non-crystalline InGaZnO4 formed by cooling at 270 kelvin per picosecond, O atom (bonded to 1 In, 1 Ga and 1 Zn; to 1 In, 1 Ga and 2 Zn without the defect; 2.65 Å from the defect) at interstitial H (charge -1; as H on metal; nearest metals Zn at 1.6 Å, Ga at 2.4 Å, Ga at 2.6 Å, Zn at 3.3 Å and Zn at 3.4 Å) by DFT (r2SCAN) (remark: not checked against measurements; a learned potential made the glass; usually not the lowest form at this charge; includes a lasting rearrangement of the glass; without the cell's charged background, about 0.2 eV higher per unit of positive charge; with the core hole its sign may differ) => initial-state O 1s core-level shift (CLS) from the mean O binding energy in the defect-free film -0.32 eV, initial-state contribution to the O 1s binding energy shift, referenced to the same atom with no defect present -0.31 eV
Si–Si bond cleavage in the silicon cluster model SiH2(SiH3)-SiH3 by two HF molecules in aqueous solution, microsolvated by 3 additional H2O, c(preassociated etchant) = 1 mol/L, direct path without an adduct by ωB97M-V/C-PCM//B3LYP-D4 (remark: this method missed its lab check) => effective activation Gibbs energy at 25 °C (maximum rise above the lowest preceding minimum, reactants included) 133.9 kJ/mol, decadic logarithm of the Eyring–Polanyi rate per bond in s⁻¹ at 25 °C with the pre-formed etchant complex at 1 mol dm⁻³ -10.7
NiSi in Pnma, P migration by the interstitial mechanism, at rest P takes a site of Ni and pushes that atom out, in the fastest direction, along [010], under 1 bar of P2, as if the solution stayed dilute and no compound formed by r2SCAN + harmonic transition-state theory (remark: not checked against measurements; one saddle of the network is mostly a move of host atoms, with an assumed prefactor; reaching this path from the most stable site may cost more) => log10 P (permeability in atoms/m/s, T = 100 °C) -29.7, log10 P (permeability in atoms/m/s, T = 400 °C) -8.9, log10 P (permeability in atoms/m/s, T = 800 °C) 0.9
amorphous phase of In-Ga-Zn-O with 2:2:1 cation stoichiometry, 98 O atoms, defect-free quenched configuration #4 by DFT (r2SCAN) (remark: such values missed their lab check; a learned potential made the glass) => absolute oxygen-17 quadrupolar coupling C_Q averaged over all oxygen atoms 4.05 MHz, magnitude of the ¹⁷O quadrupole coupling constant C_Q averaged over the 61 atoms with 3 metal nearest neighbors 4.80 MHz, magnitude of the ¹⁷O quadrupole coupling constant C_Q averaged over the 37 atoms with 4 metal nearest neighbors 2.82 MHz